Computed values

At the r²SCAN level, SrTiN2 in P4/nmm, No. 129 shows a static dielectric constant ε0 of 25.2.

According to r²SCAN, Sr2BeSi2O7 in P-42_1m, No. 113 has a static dielectric constant ε0 of 7.5.

At the r2SCANh level, TbCuTe2 in P3m1 shows a static dielectric constant ε0 of 16.2.

At the HSE06 level, Cu3AsS4 in P-43m shows a static dielectric constant ε0 of 10.2.

According to HSE06, zircon-type lanthanum vanadate has a static dielectric constant ε0 of 12.1.

According to r2SCAN+U, with HSE06's ε∞, BaMn2O4 in P2_1/m, No. 11 has a static dielectric constant ε0 of 18.8.

According to r2SCANh, Cd2Zn2TeSe3 in C2 has a static dielectric constant ε0 of 9.8.

At the r²SCAN level, calcium pyroniobate in P-31m, No. 162 shows a static dielectric constant ε0 of 6.2. In the lab, Ca2Nb2O7 (monoclinic, P21) shows a static permittivity of 45 (constant strain, 11 component).

At the r2SCAN+D4 level, GeSiSe3 in C2/m, No. 12 shows a static dielectric constant ε0 of 10.0.

According to PBE0, K2Ga4O7 in P-31m has a static dielectric constant ε0 of 10.6.

At the HSEsol level, potassium tetraselenoantimonate in R3c, No. 161 shows a static dielectric constant ε0 of 7.7.

According to HSEsol, PbLa2Br2 in P-3m1, No. 164 has a static dielectric constant ε0 of 22.7.

At the r²SCAN level, AgIn(SeO4)2 in C2/m, No. 12 shows a static dielectric constant ε0 of 8.4.

At the r2SCAN0 level, Ba2O(SO4) in C2/m, No. 12 shows a static dielectric constant ε0 of 10.4.

At the r2SCANh level, RbTbO2 in R-3m, No. 166 shows a static dielectric constant ε0 of 14.4.

According to r2SCANh, strontium gallate in P6_3, No. 173 has a static dielectric constant ε0 of 11.3. In the lab, SrGa2O4 (phase not stated) shows a static permittivity of 9.2 (ceramic, at microwave frequency, sintered at 1275 C).

At the r2SCANh level, tantalum pentoxide in Pmmn, No. 59 shows a static dielectric constant ε0 of 35.3. In experiments on Ta2O5 (phase not stated), the static permittivity is 26.

At the r²SCAN level, Hf3ZrO8 in P1, No. 1 shows a static dielectric constant ε0 of 18.3.

At the r²SCAN level, Sr2ZnS3 in Pnma shows a static dielectric constant ε0 of 11.9.

At the r²SCAN level, beta-Sr2SiO4 in P21/c shows a static dielectric constant ε0 of 12.3.

According to HSEsol, CuCd2GaTe4 in I-4, No. 82 has a static dielectric constant ε0 of 10.8.

At the r²SCAN level, Pb2Ti3O8 in Cm shows a static dielectric constant ε0 of 78.9.

According to r2SCAN+U, with HSE06's ε∞, Ca4FeAl5Si6O24(OH)2 in Pm, No. 6 has a static dielectric constant ε0 of 13.3.

At the HSE06 level, magnesium orthogermanate in Fd-3m, No. 227 shows a static dielectric constant ε0 of 8.0.